Computed values

| Formula | Method | Remark | Net spin moment (charge +1) [μB] | Distance from the H atom to its nearest neighbour, Ga (charge +1) [Å] | Bader charge of the H atom (charge +1) [e] | Net spin moment (charge 0) [μB] | Distance from the H atom to its nearest neighbour, Ga (charge 0) [Å] | Bader charge of the H atom (charge 0) [e] |
|---|---|---|---|---|---|---|---|---|
| intralayer interstitial H_i in unsupported monolayer GaSe | hybrid DFT (HSE06) | such sites, shapes and spins missed their lab check | 0.0 | 1.70 | -0.46 | 1 | 1.89 | -0.39 |